Formula & Space group & Case & Functional & Remark & Result \\
\hline
Cu$_4$Sn$_3$Bi & Pmm2, No. 25 & - & r²SCAN & - & D(E) averaged from about 0.4 eV below to about 0.4 eV above E$_F$ 0.358 states/eV per atom \\
W$_2$MoVTe$_8$ & P3m1, No. 156 & bismuth replacing tellurium ($\mathrm{Bi_{Te}}$) (site 3 of 8), substituted fraction x = 1/24 & GGA-PBEsol & doubtful: it includes the strain energy of another functional's geometry & ΔE$_{sub}$ 1.25 eV \\
MgHfSn2 & R-3m & (10-10) surface, 3.8 Å film & GGA-PBEsol & - & surface energy per unit area 0.98 J/m² \\
KHO (010) surface & P2$_1$/c, No. 14 & 9.8 Å thick film & HSEsol & doubtful: it includes the strain energy of another functional's geometry & surface energy per unit area 0.39 J/m² \\
KAg$_2$SbSe$_4$ (100) surface & I$\bar{4}$2m, No. 121 & 10.5 Å thick film & GGA-PBEsol & - & conduction band minimum below the vacuum level 4.23 eV \\
K$_2$SnBr$_4$ (100) surface & C2/m, No. 12 & 18.6 Å thick film & HSE & - & average nearest-neighbour interatomic distance 3.074 Å; distance between the top and bottom atomic planes of the slab 16.66 Å; separation of the closest pair of atoms 2.916 Å \\
MgRuO4 & P2/c & (001) surface, 10.1 Å film & HSE & doubtful & conduction band minimum below the vacuum level 6.13 eV \\
Sc$_2$ZnAl & P4/mmm, No. 123 & - & WC & - & D(E) averaged from about 0.2 eV below to about 0.2 eV above E$_F$ 0.643 states/eV per atom; average Fermi velocity 3.418 10⁵ m/s \\